{"compound": "TaSi2 (tantalum silicide)", "space_group": "P6222, no. 180", "system": "V_Ta–H complex, hydrogen with 2 Si and 1 Ta in its coordination shell", "method": "RPBE on rescaled r2SCAN geometries", "remark": "not checked against measurements", "binding energy of interstitial H to the vacancy (positive if they attract, without zero-point energy) [eV]": 0.53, "binding energy of interstitial H to the vacancy (positive if they attract, with zero-point energy from r2SCAN) [eV]": 0.55}
{"compound": "TiTaN2", "space_group": "I41/amd", "system": "H trapped at a vacancy of N, H next to 3 Ti and 3 Ta", "method": "r2SCAN", "remark": "not checked against measurements; the real crystal is probably full of vacancies, unlike this ideal one", "binding energy of interstitial H to the vacancy (positive if they attract, without zero-point energy) [eV]": 2.31, "binding energy of interstitial H to the vacancy (positive if they attract, with zero-point energy) [eV]": 2.41}